Calculated properties

| Crystal | Symmetry | Case | Theory | Refractive index n at 589 nm from the HSE06 band structure | Birefringence at 589 nm from the HSE06 band structure |
|---|---|---|---|---|---|
| Cs2K2Mg3F10 | I4/mmm | wavelength: 589 | HSE06 hybrid DFT | 1.48 | 0.002 |
| LiCuO2 | C2/m | wavelength: 589 | HSE06 hybrid DFT | 2.55 | 1.296 |